{"compound": "MgO", "system": "Ni substitutional on Mg, charge -1, spin 1/2, about D2h symmetry, nucleus: Mg with 6 O at 2.05 to 2.11 Å, 4.2 Å from the atom with the most spin, mean of 2 alike", "method": "HSE06", "remark": "the isotropic part lacks core polarization", "smallest-magnitude principal value of the ²⁵Mg hyperfine tensor [MHz]": -1.49, "²⁵Mg principal hyperfine coupling constant of intermediate magnitude [MHz]": -1.49, "principal value of A(²⁵Mg) with the greatest magnitude [MHz]": -1.99}